Computed values

| formula | space group | case | theory | remark | result |
|---|---|---|---|---|---|
| berlinite AlPO4 | P3221 | at 20 GPa | GGA-PBE | - | harmonic average of the effective mass of holes over crystal directions 3.131 mₑ |
| Li2GeTeO6 | R3 | - | PBE+D3(BJ) | - | harmonic average of the effective mass of holes over crystal directions 2.054 mₑ |
| Al2NP | P-6m2 | - | SCAN | - | harmonic average of the effective mass of holes over crystal directions 1.190 mₑ |
| BeS2 | Cccm | +1.5% biaxial strain in the (001) plane | PBE+D3 | - | harmonic average of the effective mass of holes over crystal directions 0.258 mₑ |
| rock salt MgO | - | - | rSCAN | - | harmonic average of the effective mass of holes over crystal directions 0.879 mₑ |
| Al3Ga4ScN8 | Pm | -3% uniaxial strain along [100] | r²SCAN | - | harmonic average of the effective mass of holes over crystal directions 0.713 mₑ; ΔE vs. the undeformed cell 8.909 meV atom⁻¹; axial stress under uniaxial loading (tensile positive) -8.105 GPa |
| SnSi7C8 | R3m | +1% biaxial strain in the (0001) plane | PBE+D3 | - | harmonic average of the effective mass of holes over crystal directions 0.624 mₑ |
| PbO | - | two-dimensional crystal, +1.2% uniaxial strain in its plane, at right angles to a shortest lattice vector | GGA-PBE | - | harmonic average of the effective mass of holes over crystal directions 2.123 mₑ; ΔE vs. the undeformed cell 0.061 meV atom⁻¹; σ_2D (uniaxial, tensile positive) 0.168 N/m |
| ZnSnTe2 | P-6m2 | - | rev-vdW-DF2 | doubtful: the gap is so narrow that the bands may be inverted | harmonic average of the effective mass of holes over crystal directions 0.302 mₑ |
| Ge3Si3N8 | Pm | -3% biaxial strain in the (001) plane | PBE+D3(BJ) | doubtful | harmonic average of the effective mass of holes over crystal directions 5.091 mₑ |
| ScInO3 | R32 | - | TPSS | doubtful | harmonic average of the effective mass of holes over crystal directions 1.436 mₑ |
| GeSi2 | C2/m | +3% uniaxial strain along [100] | LDA | doubtful: the gap is so narrow that the bands may be inverted | harmonic average of the effective mass of holes over crystal directions 0.194 mₑ |